DFT results

| crystal | symmetry | method | result |
|---|---|---|---|
| Sc₄ZrNi | P4/mmm, No. 123 | r2SCAN | C11 129 GPa; C12 27.0 GPa; C13 54.9 GPa; C33 85.8 GPa; C44 41.4 GPa; C66 17.0 GPa |
| Cu2HgGeTe3S | Cm | r²SCAN+rVV10 | C11 91.7 GPa; C12 30.6 GPa; C13 50.2 GPa; C22 101 GPa; C23 49.1 GPa; C33 75.9 GPa |
| CaLa₂S₂F₄ | I4/mmm, No. 139 | r2SCAN | C11 163 GPa; C12 64.9 GPa; C13 64.0 GPa; C33 144 GPa; C44 43.4 GPa; C66 62.0 GPa |
| C₁₁H₁₂O₆ | P-1, No. 2 | r²SCAN+rVV10 | C24 -0.6 GPa; C25 0.2 GPa; C26 1.5 GPa; C34 5.7 GPa; C35 -2.5 GPa; C36 -1.3 GPa |
| C20H18F4N2NiO6 | P-1 | r²SCAN+rVV10 | C24 5.2 GPa; C25 -10.7 GPa; C26 -5.8 GPa; C34 7.9 GPa; C35 -12.7 GPa; C36 -5.4 GPa |
| ZnS2O7 | P-1 | r2SCAN | C11 88.6 GPa; C12 23.7 GPa; C13 23.7 GPa; C22 62.9 GPa; C23 26.8 GPa; C33 58.3 GPa |
| V₆GeSi | Pm-3, No. 200 | r2SCAN | C11 338 GPa; C12 133 GPa; C44 74.1 GPa |
| Sc₃Rh₂Ge₄ | C2/m, No. 12 | r2SCAN | C46 1.6 GPa |